{"formula": "hydroxylated wurtzite ZnO(0001) with a bridging OH density of 5.6 × 10¹⁴ cm⁻²", "case": "Sn atom (in C2H7O3Sn; bonded to 3 O, and to 2 O of the surface) of the adsorbed product of the step O-Sn(OMe)3* + H2O → O-Sn(OH)(OMe)2* + MeOH (earlier: Sn(OMe)4 monomer binds at O-H and loses OMe as MeOH), surface coverage 0.92 nm⁻²", "xc": "r2SCAN+rVV10", "remark": "the slab has an unscreened polarization field; the product may have lower forms", "smallest bond length d(Sn–O) [Å]": 1.97, "distance from Sn to its farthest bonded O neighbor [Å]": 2.08, "shortest Sn(adsorbate)–O(surface) bond length [Å]": 1.95, "longest Sn–O bond length to the surface [Å]": 2.08, "Δz above the uppermost heavy atom of the adsorbate-free surface [Å]": 1.4}